DFT results

- Cd2Zn2S3Se (R3m), +1.5% uniaxial strain along [0001]: DFT-r2SCAN calculated VBM–CBM gap 0.88 eV
- NiTl2F5 (Cmcm): PBE+U volume per atom 16.5 Å³ per atom
- TaNbW5Mo (R3m), +0.8% biaxial strain in the (0001) plane: DFT-PBEsol volume per atom 16.2 Å³ per atom
- SiSn (Cm), +1% biaxial strain in the (100) plane: DFT-PBEsol volume per atom 27.2 Å³ per atom